| compound | space group | functional | V/N [Å³/atom] |
|---|---|---|---|
| trigonal Nb3TeI7 | #156 | HSE06+D3 | 29.8 |
| Cr2MnFe2B2 | Amm2 | DFT (r2SCAN) | 10.0 |
| tetragonal tantalum dinitride (TaN2) | #140 | DFT (r2SCAN) | 9.0 |
| ScO2 | P42/mnm | DFT (PBE) | 13.0 |